First-principles data

[r²SCANh] scandium niobium carbide Sc6Nb2C7 in Fm-3m, #225: D_calc = 4.65 g/cm³, E_compound − E_competing phases = 48 meV atom⁻¹
[r²SCAN+rVV10] barium lutetium indium telluride Ba2LuInTe5 in Cmc2_1, #36: D_calc = 6.17 g/cm³, E_compound − E_competing phases = -4 meV atom⁻¹, E_coh = 4.20 eV/atom
[r²SCAN] NiFeTi3Mo17S39 in P1: D_calc = 4.65 g/cm³, E_compound − E_competing phases = 81 meV atom⁻¹, E_coh = 4.79 eV/atom, electronic density of states at the Fermi level N(E_F) = 0.16 per eV per atom
[r²SCAN] magnesium gallium telluride MgGa2Te4 in I-4, #82: D_calc = 4.89 g/cm³, E_compound − E_competing phases = -7 meV atom⁻¹, E_coh = 2.95 eV/atom